crystal, space group, system, method, DMFT refractive index n in the long-wavelength limit, measured
NiV₂Te₂O₁₀, "P1̄, No. 2", -, "r2SCAN+DMFT at 600 K with no U on the anions, paramagnetic, at long wavelengths", 2.52, -
Ca2MnO4, I4/mmm, -, "r2SCAN+DMFT at 600 K with no U on the anions, paramagnetic, at long wavelengths", 2.36, -
spinel CoFe2O4, Fd-3m, "u: 4.0, double counting: following, bands: pbesol, kelvin: 600, wavelength: 633", "PBEsol+DMFT at 600 K with U = 4 eV and no U on the anions, paramagnetic, at long wavelengths", 2.246, CoFe2O4 (Fd-3m): refractive index = 2.48 (at 589 nm)
NiAlO₃, "P1̄, No. 2", "double counting: following, bands: r2scan, kelvin: 600, wavelength: 633", "r2SCAN+DMFT at 600 K with a U on the anions, paramagnetic, at long wavelengths", 2.28, -